Simulation summary

In3Se2S2 (C2/m), (110) surface, 11.1 Å film by r2SCAN+rVV10 → electron work function 5.2 eV
Ga-III (I4/mmm), (110) surface, 14.0 Å film by DFT-r2SCAN → electron work function 4.4 eV; vs lab value: Ga (Cmce): work function = 4.12 eV (photoelectric)
GdTe2 (P4/nmm), (100) surface, 6.6 Å film by DFT-r2SCAN → electron work function 4.4 eV
Zr2Te (zirconium telluride) (#12), (100) slab, thickness t = 15.2 Å by DFT-PBEsol → electron work function 4.1 eV
intermetallic SrMg2Ag4, (100) surface slab, around 11 Å in thickness, indices relative to the ordered structure's axes, outermost Ag exchanged for Zn by DFT-HSE06 → electron work function 3.9 eV
CoCrP2 (cobalt chromium phosphide) (#11), (010) slab, thickness t = 7.7 Å by DFT-r2SCAN (remark: doubtful) → electron work function 4.8 eV
intermetallic MgTaRuIr(110) surface (#216), thickness t = 6.6 Å by HLE16 (remark: doubtful) → electron work function 4.6 eV
intermetallic Mg3Zr4(0001) surface (#176), thickness t = 5.0 Å by DFT-r2SCAN → electron work function 3.8 eV